First-principles data

Te4VZr [No. 10], two-dimensional structure, 2-layer-thick film by rVV10 (remark: doubtful) => mean density of states in a window of roughly ±0.2 eV centred on E_F 0.569 states/eV per atom, spin polarisation in the vicinity of the Fermi level 62.09 %
ε-indium sulphide, Ni(In), site fraction 1/12 by DFT-HSE06 => calculated widest gap in the density of states around E_F 1.115 eV, calculated gap between the highest occupied and lowest unoccupied levels 0.000 eV, total magnetic moment per cell 1 μ_B, highest spin magnetic moment among all atomic sites 1.289 μ_B [expt.: undoped In2S3 (β, I41/amd): band gap = 2.1 eV (indirect)]
Sc3Rh2Ag [P4/mmm], neutral Sc vacancy (13-fold site), 24-atom cell by DFT-PBEsol => mean density of states in a window of roughly ±0.4 eV centred on E_F 0.588 states/eV per atom
pseudobrookite magnesium dititanate, Co(Ti), site fraction 1/12 by DD-r2SCANH (remark: doubtful) => calculated widest gap in the density of states around E_F 3.130 eV [expt.: undoped MgTi2O5 (Cmcm): band gap = 3.6 eV (298 K)]
Ca4Mg(001) slab [No. 87], 10.0 Å thick by DFT-HSE06 (remark: doubtful: it includes the strain energy of another functional's geometry) => surface energy γ 0.5 J m-2
GaSe (gallium(II) selenide), Te(Se) (site 1 of 3) in a sheet, site fraction 1/18 by DFT-PBEsol => EA 3.6 eV
IrScSn [No. 129], Zr(Sc), site fraction 1/8 by DFT-HSE06 (remark: doubtful: the average over energy may be far from the value at the Fermi level itself, and can even change the other way) => mean density of states in a window of roughly ±0.4 eV centred on E_F 0.258 states/eV per atom
BiCl6CoTl(11-20) slab [No. 149], 6.7 Å thick by PBEsol+DMFT => calculated band gap 3.8 eV
ClH2LuO2 [No. 62], P(O) (site 1 of 2), site fraction 1/16 by r2SCAN+D3(BJ)-ATM => total magnetic moment per cell 1 μ_B
HfNiPtZn [No. 216] by DFT-HSE06 => K_0 173 GPa
IO4Rb(001) slab [No. 88], 12.9 Å thick by TM => IP 7.7 eV
SbSe8V4(001) slab [No. 216], 5.1 Å thick by DFT-HSE06 => vacuum work function 5.4 eV